Task: estimate the HSE result for tetragonal Sr<sub>3</sub>N<sub>8</sub> (#123).
Answer: calculated smallest direct band-gap energy E<sub>g</sub>,dir 1.14 eV

Task: estimate the r²SCAN result for a (02-21)-oriented trigonal Zn<sub>7</sub>BeLi<sub>24</sub>P<sub>4</sub> surface (#156).
Answer: surface energy γ 0.67 J m-2

Task: estimate the r²SCAN result for the (20-21) surface of Zr6ZnSb2 (P-62m).
Answer: surface energy γ 1.72 J m-2

Q: What does r²SCAN+D4 give for trigonal GaSCl (#158)?
A: The total magnetic moment per atom is 0.00 μ_B/atom.

Q: What does HSE give for monoclinic Bi<sub>3</sub>SbSe<sub>6</sub> (#11)?
A: The calculated smallest direct band-gap energy E<sub>g</sub>,dir is 1.22 eV.

Task: estimate the G0W0 from r²SCAN result for NbReO6 (P21/m).
Answer: calculated G0W0 band gap 2.36 eV

Q: What does r²SCAN+rVV10 give for Nb4XeF22 (P1)?
A: The bulk modulus K is 13 GPa.

Task: estimate the r²SCAN result for a H interstitial defect in tetragonal GaMnFe<sub>2</sub> (#123).
Answer: H binding energy (one added atom) 0.31 eV, volume occupied by a single inserted H atom 0.5 Å³, Δμ<sub>tot</sub> of the cell upon incorporation of a single H atom -0.69 Bohr magnetons and total moment difference M<sub>tot</sub>(host) − M<sub>tot</sub>(host + one H atom) 0.69 Bohr magnetons

Task: estimate the r²SCAN+rVV10 result for monoclinic Zr<sub>2</sub>O<sub>2</sub>SeS (#4).
Answer: formation energy from the elements -2.75 eV/atom

Q: What does r²SCAN give for SrNi4B (Pnma)?
A: The total magnetic moment per atom is 0.00 μ_B/atom.

Q: What does r²SCAN give for a (041)-oriented orthorhombic Ni<sub>2</sub>Sc<sub>3</sub>Si<sub>3</sub> surface (#63) (NSP calculation)?
A: The workfunction is 3.49 eV.

Q: What does r²SCAN give for a (11-21)-oriented hexagonal InRhSm surface (#189)?
A: The r2SCAN-calculated energy of nondissociative adsorption of CH<sub>4</sub> is -0.18 eV.

Task: estimate the r²SCAN result for triclinic TaBiO<sub>5</sub> (#2).
Answer: bulk modulus K 117 GPa

Task: estimate the HSE result for rhombohedral Mg<sub>2</sub>CaLi<sub>2</sub>GeTe<sub>2</sub> (#166).
Answer: calculated E<sub>gap</sub> 1.23 eV

Q: What does r²SCAN give for monoclinic Pt<sub>2</sub>Ni<sub>4</sub>W<sub>3</sub> (#12)?
A: The crystal density is 16.41 g/cm³, the formation energy ΔE<sub>cp</sub> relative to the most competing phases is 20 meV per atom, the E<sub>coh</sub> per atom is 6.14 eV/atom and the total DOS at the Fermi energy is 0.55 per eV per atom.

Q: What does r²SCAN give for rhombohedral Al<sub>2</sub>PtLi<sub>2</sub> (#166)?
A: The crystal density is 6.11 g/cm³, the formation energy ΔE<sub>cp</sub> relative to the most competing phases is -18 meV per atom, the E<sub>coh</sub> per atom is 3.94 eV/atom and the total DOS at the Fermi energy is 0.24 per eV per atom.

Q: What does r²SCAN give for orthorhombic ThBe<sub>4</sub>N<sub>4</sub> (#65)?
A: The crystal density is 6.22 g/cm³ and the E<sub>coh</sub> per atom is 5.79 eV/atom.

Q: What does r²SCAN give for a (001)-oriented tetragonal SnOs<sub>2</sub>Zr<sub>3</sub>LaBaS surface (#139)?
A: The workfunction is 1.39 eV.

Q: What does r²SCAN+rVV10 give for monoclinic AlAsO<sub>4</sub> (#14)?
A: The bulk modulus K is 240 GPa.
As measured, AlAsO4 (trigonal, P3121) has a bulk modulus of 36 GPa.

Task: estimate the r²SCAN result for monoclinic CdSr<sub>3</sub>B<sub>8</sub>S<sub>16</sub> (#3).
Answer: total magnetic moment per atom 0.00 μ_B/atom

Task: estimate the r²SCAN result for triclinic MoTa<sub>3</sub>PtBi<sub>11</sub>O<sub>28</sub> (#1).
Answer: formation energy from the elements -1.77 eV/atom

Q: What does r²SCAN+rVV10 give for orthorhombic Bi<sub>5</sub>La<sub>3</sub>O<sub>8</sub>I<sub>4</sub>Cl<sub>4</sub> (#35)?
A: The crystal density is 7.00 g/cm³, the formation energy ΔE<sub>cp</sub> relative to the most competing phases is 36 meV per atom and the E<sub>coh</sub> per atom is 4.52 eV/atom.

Q: What does r²SCAN give for a neutral Na-site vacancy in orthorhombic Ag<sub>3</sub>Y<sub>3</sub>Ba<sub>2</sub>NaTe<sub>9</sub> (#63) (Na-rich regime)?
A: The defect formation energy is 2.53 eV.

Task: estimate the the RPA on formation and cohesion (on r²SCAN's orbitals) result for cubic Fe<sub>4</sub>ZrSc (#216).
Answer: cohesive energy in the random-phase approximation 4.70 eV/atom